r2SCAN+rVV10 gives Au(111) on YB6(111) (calcium hexaboride structure) a contact angle of 59 degrees.
r2SCAN+rVV10 predicts that a Pt3Sn(111) coating on ZnO(10−10) (wurtzite structure) (remark: this method failed a lab check: a work of adhesion's change between two substrates) has a contact angle of 82 degrees.
r2SCAN+rVV10 predicts that a Zn(0001) coating on TiO2-terminated SrTiO3(001) (cubic perovskite structure) (remark: this method failed a lab check: a work of adhesion's change between two substrates) has a contact angle of 88 degrees.
r2SCAN+rVV10 predicts that a CuAu(101) coating on TaN(10−11) (ε-TaN structure) has a contact angle of 39 degrees.
r2SCAN+rVV10 predicts that a Ti(0001) coating on Al-terminated Ti3AlC2(0001) (312 MAX structure) (remark: this method failed its lab check) has a contact angle of 51 degrees.
r2SCAN+rVV10 gives a NiAl(110) coating on TaN-terminated Ta2N(11−21) (ε-Fe2N structure) a contact angle of 47 degrees.
r2SCAN+rVV10 predicts that a Zn(0001) coating on ZrSiO4(101) (zircon structure) (remark: this method failed a lab check: a work of adhesion's change between two substrates) has a contact angle of 44 degrees.
r2SCAN+rVV10 gives an Au(001) coating on C(001) (diamond structure) (remark: this method failed its lab check) a contact angle of 36 degrees.
r2SCAN+rVV10 predicts that a Pt(111) coating on MoB(110) (α-MoB structure) (remark: this method failed its lab check) has a contact angle of 30 degrees.
r2SCAN+rVV10 predicts that Zn(0001) on Ta3N5(110) (pseudobrookite structure) (remark: this method failed its lab check) has a contact angle of 74 degrees.
r2SCAN+rVV10 gives a Be(0001) coating on MoSi2(110) (molybdenum disilicide structure) a contact angle of 56 degrees.